Computed values

Q: What does WC give for the (010) surface of RbSb [P21/c] (10.7 Å film)?
A: The EA is 2.4 eV.

Q: What does HSE06 give for a sheet of CrOCl?
A: The EA is 4.3 eV.

Q: What does r2SCAN+D3(BJ) give for a (100)-oriented ordered Hg0.6Zn0.4Te surface [Imm2] (8.9 Å film)?
A: The EA is 3.9 eV.

Task: estimate the optB88-vdW result for a (010)-oriented AlLiSe2 surface [Pna2_1] (12.4 Å film).
Answer: EA 3.1 eV

Task: estimate the PBEsol+D3 result for the (11-20) surface of NaLuPo2 [R-3m] (8.8 Å film).
Answer: EA 3.2 eV

Task: estimate the HISS result for a (001)-oriented CuS2Y surface [P2_12_12_1] (18.5 Å film).
Answer: EA 4.1 eV

Q: What does TM give for the (10-10) surface of Ge5Si [P-62m] (11.9 Å film, hydrogen-capped) (remark: doubtful: the run may have ended in a false, metastable or unconverged electronic or spin state)?
A: The EA is 3.7 eV.

Q: What does LDA give for a (110)-oriented PbS2SeSn2 surface [Cmc2_1] (5.7 Å film)?
A: The EA is 3.5 eV.

Q: What does HISS give for a sheet of CaSn2O3 [Pnma] (2 layers)?
A: The EA is 2.8 eV.

Q: What does HSE12s give for a sheet of VPt3S2Se6 [Pm] (1 layer)?
A: The EA is 5.0 eV.

Task: estimate the TM result for a (11-20)-oriented Al2As5BIn2 surface [R3m] (8.0 Å film).
Answer: EA 4.0 eV

Q: What does r2SCAN give for the (0001) surface of RbMo3Se3 [P63/m] (4.5 Å film)?
A: The EA is 4.1 eV.